DFT results

Crystal	Space group	Case	Theory	Remark	Result
Mo2VNb	Fm-3m	neutral Mo-on-Nb antisite, 32-atom cell	DFT-HSE06	-	near-Fermi-level density of states (DOS, window half-width ≈ 0.4 eV) 0.572 states/eV per atom
PdCoLa2C	P4/mmm	neutral Pd-on-Co antisite, 30-atom cell	DFT-PBEsol	-	near-Fermi-level density of states (DOS, window half-width ≈ 0.4 eV) 0.535 states/eV per atom
PtYMg5	Cmcm	Cd replacing Mg (10-fold site), 1 in 30	AM05	-	near-Fermi-level density of states (DOS, window half-width ≈ 0.4 eV) 0.486 states/eV per atom
rutile IrO2	-	Zr replacing Ir, 1 in 8	rSCAN	-	near-Fermi-level density of states (DOS, window half-width ≈ 0.4 eV) 0.447 states/eV per atom
TaS2	R-3m	Al replacing Ta, 1 in 8	rVV10	-	near-Fermi-level density of states (DOS, window half-width ≈ 0.4 eV) 0.413 states/eV per atom
Pb2AuPt5La8	Fmm2	-	r²SCAN+rVV10+SOC	-	near-Fermi-level density of states (DOS, window half-width ≈ 0.4 eV) 0.667 states/eV per atom
MgZr3Pt2PdIn2	Cm	neutral Zr interstitial, 27-atom cell	DFT-PBEsol	-	near-Fermi-level density of states (DOS, window half-width ≈ 0.4 eV) 0.580 states/eV per atom
MoVS3Se	Pmm2	neutral V vacancy (next to 2 S and 4 Se), 24-atom cell	HSE12	-	near-Fermi-level density of states (DOS, window half-width ≈ 0.4 eV) 0.326 states/eV per atom
Sc2Ga2Al	P4/mbm	neutral Al-on-Sc antisite, 30-atom cell	DFT-r2SCAN	-	near-Fermi-level density of states (DOS, window half-width ≈ 0.4 eV) 0.439 states/eV per atom
In3Pt7	P-1	-	optPBE-vdW	-	near-Fermi-level density of states (DOS, window half-width ≈ 0.4 eV) 0.532 states/eV per atom
C15 Cr2Nb	-	Cu replacing Cr, 1 in 16	DFT-HSE06	doubtful: the average over energy may be far from the value at the Fermi level itself, and can even change the other way	near-Fermi-level density of states (DOS, window half-width ≈ 0.4 eV) 0.579 states/eV per atom
Os6Ti2TaMg3	Cmmm	-	DFT-PBEsol	-	near-Fermi-level density of states (DOS, window half-width ≈ 0.4 eV) 0.836 states/eV per atom; G_VRH 93.38 GPa; isotropic Young's modulus in the Voigt–Reuss–Hill (VRH) scheme 241.6 GPa; max. Γ phonon freq. (computed cell) 346.5 cm⁻¹; enthalpy of mixing ΔH_mix from the P4/mmm end members MgTaOs2 and MgTiOs2 -2.874 meV per atom; Poisson's ratio ν_H in the Hill approximation 0.293
Zr4ZnGa	P4/mcc	-	DFT-r2SCAN	-	near-Fermi-level density of states (DOS, window half-width ≈ 0.4 eV) 1.107 states/eV per atom
TiTaPt2Al4	Pmm2	-	DFT-r2SCAN	-	near-Fermi-level density of states (DOS, window half-width ≈ 0.4 eV) 0.592 states/eV per atom
Ga6N5As	Cm	-	HSE03	-	near-Fermi-level density of states (DOS, window half-width ≈ 0.4 eV) 0.028 states/eV per atom
Pb3InZr5	P63/mcm	Zn replacing In, 1 in 4	DFT-PBEsol	-	near-Fermi-level density of states (DOS, window half-width ≈ 0.4 eV) 0.679 states/eV per atom
Sc8C3NS3	R-3m	-	DFT (LDA)	doubtful: the average over energy may be far from the value at the Fermi level itself, and can even change the other way	near-Fermi-level density of states (DOS, window half-width ≈ 0.4 eV) 0.363 states/eV per atom
Ti2InN	R3m	O substituting for N, 1 in 7	BEEF-vdW	doubtful: the average over energy may be far from the value at the Fermi level itself, and can even change the other way	near-Fermi-level density of states (DOS, window half-width ≈ 0.4 eV) 0.548 states/eV per atom
SnRhLu	P31m	-	DFT-r2SCAN	-	near-Fermi-level density of states (DOS, window half-width ≈ 0.4 eV) 0.517 states/eV per atom
Cu3Co2Zr3	P31m	neutral C at an interstitial site, 24-atom cell	HISS	-	near-Fermi-level density of states (DOS, window half-width ≈ 0.4 eV) 0.435 states/eV per atom
UNiAs2	P4/nmm	neutral H interstitial, 32-atom cell	DFT (LDA)	-	near-Fermi-level density of states (DOS, window half-width ≈ 0.4 eV) 1.564 states/eV per atom; spin polarization near the Fermi level 2.39 %; total magnetization of the cell 0.381 μB; maximum spin magnetic moment on a single atom 1.403 μB
Zr5C4O	C2/m	Si replacing C (site 1 of 2), 1 in 12	r²SCAN+rVV10+SOC	-	near-Fermi-level density of states (DOS, window half-width ≈ 0.4 eV) 0.279 states/eV per atom
CrVMg6O8	P4/mmm	-	DFT-PBEsol	-	near-Fermi-level density of states (DOS, window half-width ≈ 0.4 eV) 0.096 states/eV per atom; spin polarization near the Fermi level 43.57 %; maximum spin magnetic moment on a single atom 3.237 μB
Bi2Zr6Mg	P31m	-	DFT (LDA)	-	near-Fermi-level density of states (DOS, window half-width ≈ 0.4 eV) 0.887 states/eV per atom